First-principles data

[r2SCAN-D4//ωB97X-D3(BJ)] Cl atom loss from gaseous ICl2 to form ICl (remark: not checked against measurements): bond dissociation energy at 0 K = 1.28 eV
[r2SCAN+rVV10] wurtzite-type Al0.67Sc0.33N with boron substituted on 12.5% of the cation sites, stress-free, Al26Sc16B6N48 SQS supercell, one configuration: density = 3.360 g/cm³, effective polar phonon frequency (perpendicular to c) = 597 cm-1, effective polar phonon frequency (along c) = 426 cm-1
[DD-PBE0 on HSE06 geometries] 4H-silicon carbide, interstitial Co atom (Co(i)), 4H polytype, charge +1, spin 1, about C3v symmetry, nucleus: Si with 4 C at 1.86 to 1.93 Å and 1 Co at 2.52 Å, 2.52 Å from the atom with the most spin, mean of 3 alike: net spin on the atom (in its Voronoi cell) = 0.002 electrons
[r2SCAN ΔSCF on r2SCAN+rVV10 geometries] hydroxylated monoclinic ZrO2(-111), with 4.5 bridging OH per nm², Zr atom (in C5H6OZr; bonded to O and 5 C, and to 3 O of the surface) of the adsorbed product of the step (O)2Zr(C5H5)(NMe2)* + H2O → (O)2Zr(C5H5)(OH)* + HNMe2 (earlier: ZrCp(NMe2)3 binds at O-H and loses NMe2 as HNMe2, then the grafted group loses NMe2 as HNMe2 to another O-H), coverage 0.75 per nm² (remark: not checked against measurements; the product may have lower forms; less sure for a transition metal in a compound): core-level Zr 3d5/2 binding-energy shift (relative to Zr bonded to 3 N and 5 C in gaseous ZrCp(NMe2)3) = 0.39 eV, initial-state part of the Zr 3d5/2 shift (relative to Zr bonded to 3 N and 5 C in gaseous ZrCp(NMe2)3) = 1.11 eV, final-state (screening) part of the Zr 3d5/2 shift (relative to Zr bonded to 3 N and 5 C in gaseous ZrCp(NMe2)3) = -0.72 eV